Computed values

| formula | expt. | functional | computed smallest direct band-gap energy E_g,dir [eV] |
|---|---|---|---|
| skutterudite CoAs3 | band gap 0.25 eV (thermal gap, approximate) | HSEsol | 0.67 |